* Co6Ni8Pt (R-3): r2SCAN magnetization M 1.17 μB/atom
* C20H20N6NiO10 (P-1): r²SCAN+rVV10 magnetization M 0.04 μB/atom
* Ni9Sb2As (P4/mmm): r2SCAN magnetization M 0.08 μB/atom
* FeTi4(PO4)6 (C2): r²SCAN+U magnetization M 0.11 μB/atom